When an ordered monolayer of the thiol C11H22S (R-SH → RS* + H*, R = undec-10-enyl, H* on a surface anion) on clean rutile SnO2(110) (packing density 2.33 molecules/nm², 1 per supercell) is calculated with BEEF-vdW on rev-vdW-DF2 geometries (remark: this kind of calculation missed its lab check; sensitive to the slab's thickness; such changes were mostly too negative), the change in work function on coating (the step in the vacuum level, with no band bending) is -0.85 eV.
We ran ωB97M-V/SMD//B3LYP-D4 on the aqueous cleavage of the Si-Si bond of SiH(SiH3)2-SiH3 (a cluster model of silicon) by F⁻ (4 further explicit waters, etchant at 1 mol/L, associative path) (remark: this method missed its lab check) and found that its Gibbs energy of the reactant complex relative to the separated reactants (25 °C) is 24.0 kJ/mol, its Gibbs energy of the first transition state relative to the separated reactants (Si-F forms, 25 °C) is 57.8 kJ/mol, its Gibbs energy of the first intermediate relative to the separated reactants (adduct, 25 °C) is 51.3 kJ/mol, its Gibbs energy of the second intermediate relative to the separated reactants (with the bond broken and a new group on the center, 25 °C) is 98.9 kJ/mol, its Gibbs energy of the third intermediate relative to the separated reactants (with the bond broken and a new group on the center, 25 °C) is 103.6 kJ/mol and its Gibbs energy of the fourth transition state relative to the separated reactants (H transfer, 25 °C) is 105.6 kJ/mol.
We ran r²SCAN+rVV10 on the etch step CF3I(g) → CF3 (on 1 O and 1 Ti) + I (on 1 Ti) (CF3I breaking its C-I bond) on bare anatase TiO2(101) (1.16 nm² cell) (remark: not checked against measurements) and found that its adsorption energy before reaction (negative if bound) is -0.56 eV and its reaction energy (from the separated reactants to the product) is -1.41 eV.
We ran B3LYP-D4/C-PCM with no outer waters on [Pt(SO4)(OH)(H2O)2]⁻ dissolved in water (square planar, singlet, ligand bound by 1 sulfuryl O; ligand, in any protonation state: sulfate) and found that its O-H bond length of the most positive H is 0.974 Å, its zero-point energy is 214.4 kJ/mol and its coordination number of Pt is 4.
When the La-N pair (La_Hf–N_O) in hafnium zirconium oxide HfZrO4 (Pc, no. 7) (polar orthorhombic phase, Hf and Zr in alternate (001) planes, charge +1, spin 1/2, on the O site with 2 Hf and 2 Zr at a mean 2.19 Å, about C1 symmetry, nucleus: O with 2 Zr at 2.15 to 2.36 Å and 2 Hf at 2.18 to 2.33 Å, 2.57 Å from the atom with the most spin) is calculated with HSE (remark: this charge is never the stable one), the isotropic ¹⁷O hyperfine coupling a is -12.9 MHz, the axial ¹⁷O hyperfine coupling b (A∥ = a + 2b) is -6.45 MHz, the quadrupole coupling eQVzz/h of ¹⁷O is -0.81 MHz, the field-gradient asymmetry η is 0.58, the net spin on the atom (in its Voronoi cell) is 0.036 electrons and the net s spin on the atom (in its PAW sphere) is 0.002 electrons.
We ran r²SCAN+rVV10//rev-vdW-DF2 on the reaction AlI3* → AlI2* + I* on Al/Ni-terminated NiAl(110) precovered with 2.4 dmap per nm² (1.64 nm² cell, dmap: 1-dimethylamino-2-propoxide) (remark: the same calculation in rev-vdW-DF2 missed its lab check on clean surfaces' barriers; the layer has a lower arrangement that the search missed; the saddle has no imaginary mode on a rigid slab; any barrier to entering the layer is left out) and found that its energy of the transition state relative to the gas-phase reactant is -1.39 eV.
When Be on the Nb site in niobium silicide NbSi2 (P6222, no. 180) (rich limits from the elemental reference phases or the onset of spontaneous vacancy formation, neglecting secondary compound phases) is calculated with optB86b-vdW on r²SCAN geometries (remark: not checked against measurements), the solution energy (Nb-rich, Be from bulk Be) is 3.63 eV and the solution energy (Si-rich, Be from bulk Be) is 2.03 eV.
We ran LAK on r²SCAN geometries on titanium-doped 4H-SiC (P6_3mc) with [Ti_Si] = 7.6×10²⁰ cm⁻³ (1.56% of that sublattice) (r2SCAN cell dimensions of the dopant-free crystal, periodic neutral dopants, k site 4-fold coordinated by C, local point group 3m, spin-orbit effects excluded) (remark: the same calculation in HSE06 missed its lab check; another form is close in energy, and other methods may prefer it) and found that its computed change in the band gap on doping (between the host-like band edges) is -0.032 eV.
We ran optB88-vdW//rev-vdW-DF2 on the reaction SiH3CH3* → CH3* + SiH3* on Si-terminated PtSi(011) (axes b < a < c) precovered with 3.8 CH3 per nm² (1.58 nm² cell) (remark: the same calculation in rev-vdW-DF2 missed its lab check on clean surfaces' barriers) and found that its activation barrier from the adsorbed reactant is 1.40 eV, its reverse activation barrier from the separately adsorbed products is 2.58 eV and its energy of the transition state relative to the gas-phase reactant is 0.97 eV.
We ran GGA-PBEsol on an A-step kink (close-packed edge, square microfacet) on (111) terraces of Ir (Fm-3m, no. 225) (high-index (15 13 23) surface, non-reconstructed, kink separation 12.2 Å, terraces 8.9 Å across, 6-coordinate Ir site (bond cutoff 3.25 Å)) and found that its outward displacement from the bulk site (normal to the vicinal surface) is -0.17 Å, its mean change in its bond lengths from the bulk is -3.4 % and its centre of its occupied d states (relative to the Fermi level) is -2.78 eV.
When an O atom (bonded to 1 In, 1 Ga and 1 Zn; 3.54 Å from the defect) at interstitial H (charge +1; as a hydroxyl; nearest metals Zn at 2.3 Å, Zn at 2.4 Å, Zn at 2.8 Å, Zn at 2.9 Å and In at 2.9 Å) in amorphous indium gallium zinc oxide with an atomic ratio of In:Ga:Zn = 1:3:6 is calculated with r²SCAN (remark: not checked against measurements; a learned potential made the glass; without the cell's charged background, about 0.2 eV higher per unit of positive charge; with the core hole its sign may differ), the initial-state O 1s binding-energy shift (relative to its element's mean in the defect-free film) is 0.07 eV and the initial-state O 1s binding-energy shift (relative to the same atom without the defect) is 0.03 eV.
We ran B3LYP-D4/C-PCM on the Si(OH)3-NHSiH3 + H2O reaction in aqueous solution (Si–N cleavage, silicon nitride cluster model) (6 additional explicit water molecules, pure water, associative mechanism) (remark: this method missed its lab check; ωB97M-V's Si-N barriers are far below those from measured etch rates) and found that its Gibbs energy rise at 25 °C (between the two points that set ωB97M-V's barrier) is 71.6 kJ/mol.
We ran r²SCAN with a full core hole on an O atom (of a hydroxyl; neighbours Zn at 2.04 Å (which has 4 O), In at 2.20 Å (6 O), Zn at 2.25 Å (4 O); H at 0.965 Å; 0.97 Å from the defect) at interstitial H (charge +1; as a hydroxyl; nearest metals Zn at 2.6 Å, In at 2.7 Å, Zn at 2.8 Å, In at 2.9 Å and In at 3.2 Å) in non-crystalline In-Zn oxide of metal composition In:Zn = 5:1 (remark: such values missed their lab check; a learned potential made the glass) and found that its shift of the onset of the O K-edge absorption (relative to the same atom without the defect) is 2.11 eV and its shift of the centroid of the O K-edge absorption (relative to the same atom without the defect) is 0.81 eV.
When the band of the antisymmetric C-H stretch of CH2 bonded to C and O (3 modes per cell) at the reacting site after the step O-H* + Si(OEt)4 → O-Si(OEt)3* + EtOH on amorphous InGaZnO4 with 6.9 OH per nm² (1.2 nm² cell) is calculated with GGA-PBEsol (remark: not checked against measurements; one small patch, and a learned potential made the glass; the product may have lower forms), the infrared intensity (per cell, field normal to the surface) is 8.5 km/mol.
When Ti in an interstitial position in Zn4SeS3 (P-43m, no. 215) (atomically ordered alloy) is calculated with r²SCAN with HSE06 band edges (remark: a lower state may be missing; such peaks were too low in GaN), the emission peak if radiative (hole capture at charge +1) is 1.42 eV.
When the B-O pair (B_Ge–O_i) in diamond-cubic Ge (Fd-3m, no. 227) (at the measured lattice, charge -1, C1 but nearly Cs symmetry, local vibrational mode: the 2nd highest of 5, shared by the defect's O and B) is calculated with r²SCAN, the harmonic wavenumber is 593 cm-1, the harmonic wavenumber (64-site cell, one k-point) is 584 cm-1, the harmonic wavenumber (¹⁰B in place of ¹¹B at the defect's B) is 604 cm-1 and the harmonic wavenumber (¹⁸O in place of ¹⁶O at the defect's O) is 578 cm-1.
When Ge diffusion along the (11-22)[1-100] symmetric tilt grain boundary in hcp Ru is calculated with r²SCAN (remark: this method missed its lab check), the energy of the substitutional Ge above the most stable state of Ge there is 0.00 eV and the energy of the pair of substitutional Ge and a vacancy on Ru sites above the most stable state of Ge there is 1.86 eV.
We ran r²SCAN on an O atom (bonded to 1 In and 2 Ga; 2.71 Å from the defect) at an O vacancy (charge 0; the missing O was bonded to 2 In, 1 Ga and 1 Zn; nearest metals In at 1.8 Å, Zn at 1.9 Å, In at 2.3 Å, Zn at 3.2 Å and Ga at 3.2 Å) in amorphous In-Ga-Zn oxide (In:Ga:Zn = 1:3:2) (remark: such values missed their lab check; a learned potential made the glass; includes a lasting rearrangement of the glass) and found that its quadrupole coupling C_Q of ¹⁷O is 4.47 MHz and its field-gradient asymmetry η is 0.10.
When W on Hf's site next to a vacancy of O in monoclinic HfO2 (P21/c) (charge 0, spin 1, on the O site with 4 Hf at a mean 2.20 Å, about C1 symmetry, nucleus: W with 6 O at 2.06 to 2.19 Å, part of the defect and with the most spin) is calculated with HSE (remark: transition-metal guests' couplings missed their lab check; much of the isotropic part may be the PAW potential's error; the PAW potential made test molecules' isotropic parts too large; the orbital term is left out, and may be large; the isotropic part lacks core polarization; in a test radical the isotropic part was over 25% off the all-electron value), the isotropic ¹⁸³W hyperfine coupling a is -144 MHz.
When the gas-phase insertion MoHCp(CO)3 + SiCl2 → Mo(SiHCl2)Cp(CO)3 is calculated with PW6B95-D3(BJ)//ωB97X-D3(BJ) (remark: the same calculation in ωB97M-V missed its lab check on transition metals' reaction enthalpies), the reaction enthalpy at 298 K is -201.8 kJ/mol.
When CH3CH2O adsorbed on Mo(110) with a precoverage of 1.8 CH2CHCHCH2 nm⁻² (supercell area of 1.12 nm²) is calculated with rev-vdW-DF2 (remark: the layer has a lower arrangement that the search missed), the shortest bond from adsorbate O to surface Mo is 2.15 Å, the C-H bond length within the adsorbate is 1.10 Å, the C-C bond length within the adsorbate is 1.51 Å and the C-O bond length within the adsorbate is 1.45 Å.
When an ordered monolayer of the carboxylic acid C13H26O2 (R-COOH → RCOO* + ½ H2, R = dodecyl) on adsorbate-free Cu(110) surface (packing density 4.46 molecules/nm², 2 per supercell) is calculated with optB88-vdW on rev-vdW-DF2 geometries (remark: not checked against measurements; noisy by about 0.05 eV), the work function of the uncoated surface is 4.77 eV.
We ran DLPNO-CCSD(T)/CBS//B3LYP-D4 plus ωB97M-V/SMD solvation on aqueous H2O2 oxidation of Si–H in Si(OH)3-H with F⁻ present (microsolvated with 3 more H2O, 1 mol/L etchant, pre-formed etchant complex, alternative route, oxidation in several steps) (remark: this method missed its lab check) and found that its Gibbs energy barrier at 25 °C (largest rise from the reactants or any minimum reached first) is 95.2 kJ/mol.
We ran HSE06 ΔSCF on r²SCAN+rVV10 geometries on a C atom (in a molecule with no bond to the surface; bonded to 3 H and C; one of 6 alike) of intact adsorbed 2,2,6,6-tetramethyl-3,5-heptanedione (enol) on hydroxylated α-Al2O3(0001), with 15.3 bridging OH per nm² (coverage 0.73 per nm²) (remark: not checked against measurements) and found that its core-level C 1s binding-energy shift (relative to C bonded to 3 H and C in gaseous Hthd, a mean over 6 such atoms) is -0.65 eV.